Crystal  System  Theory  Remark  Log10 of the binding constant at 25 °C
[Ni(NH₃)(H₂O)₅]²⁺(aq) + NH₃(aq) ⇌ [Ni(NH₃)₂(H₂O)₄]²⁺(aq) + H₂O  -  PBE0-D3(BJ)/SMD//B3LYP-D4 with no outer waters  the same calculation in ωB97M-V/SMD missed its lab check; the method's mean absolute error on like measurements is 8.8 log units  5.8
complexation equilibrium [Pt(H₂O)₄]²⁺ + C₂H₂N₃⁻ ⇌ [Pt(C₂H₃N₃)(OH)(H₂O)₂]⁺ + H₂O in water  ligand, in any protonation state: 1,2,4-triazole  ωB97M-V/SMD//B3LYP-D4 with 12 explicit outer waters plus a DLPNO-CCSD(T) correction found without them  the same calculation in ωB97M-V/SMD missed its lab check; the method's mean absolute error on like measurements is 2.3 log units  19.1